{"formula": "(0001)-oriented dolomite-type SrSnB2O6 surface", "case": "terminated by half a layer of Sr, with BO3 beneath, from the bulk band edges", "xc": "hybrid DFT (HSE06)", "ionization energy [eV]": 5.24}
{"formula": "Rb2C2O4", "sg": "Pbam", "case": "(021) surface, ending in O over Rb, from the bulk band edges", "xc": "DFT (r2SCAN)", "ionization energy [eV]": 5.39}
{"formula": "(311)-oriented half-Heusler PtDySb surface", "case": "terminated by half a layer of Dy, with Sb beneath, from the bulk band edges", "xc": "DFT (r2SCAN)", "remark": "4f levels left out", "ionization energy [eV]": 3.14}
{"formula": "(010)-oriented Ag3NaO2 surface", "sg": "Ibam", "case": "terminated by half a layer of Ag, with O beneath, from the bulk band edges", "xc": "DFT (r2SCAN)", "ionization energy [eV]": 5.18}
{"formula": "(010)-oriented SnP2N4 surface", "sg": "Cmm2", "case": "terminated by half a layer of SnN2, with 2 P beneath, from the bulk band edges", "xc": "hybrid DFT (HSE06)", "ionization energy [eV]": 6.22}
{"formula": "In2Te5(II)", "sg": "C2/c", "case": "(001) slab, Te-terminated, with Te and In beneath, from the bulk band edges", "xc": "r²SCAN+rVV10", "ionization energy [eV]": 5.10}
{"formula": "(100)-oriented Pd3Nb2S8 surface", "sg": "Pbam", "case": "S-terminated, with Pd, S, S, Nb and S beneath, from the bulk band edges", "xc": "DFT (r2SCAN)", "ionization energy [eV]": 5.70}
{"formula": "Rb7Au5O2", "sg": "Immm", "case": "(101) surface, ending in half a plane of Rb over Au, from the bulk band edges", "xc": "DFT (r2SCAN)", "ionization energy [eV]": 2.40}
{"formula": "(01-12)-oriented Hf7Ca2O16 surface", "sg": "R-3", "case": "O-terminated, with O, O, Hf and Ca beneath, from the bulk band edges", "xc": "DFT (r2SCAN)", "ionization energy [eV]": 7.18}
{"formula": "(10-1)-oriented NdKGeS4 surface", "sg": "P21", "case": "Nd-terminated, with S beneath, from the bulk band edges", "xc": "r²SCAN+rVV10", "remark": "4f levels left out", "ionization energy [eV]": 5.39}
{"formula": "SrLa2IrO6", "sg": "P21/c", "case": "(010) surface, ending in O over O and LaO, from the bulk band edges", "xc": "DFT (r2SCAN)", "ionization energy [eV]": 3.51}
{"formula": "(101)-oriented Al4CON2 surface", "sg": "I-42m", "case": "terminated by half a layer of O, with Al beneath, from the bulk band edges", "xc": "DFT (r2SCAN)", "ionization energy [eV]": 5.46}